Simulation summary

Cu2MgSnSe4 (I-42m), elements: metals
functional: r2SCAN+rVV10
lowest antisite pair formation energy: 0.17 eV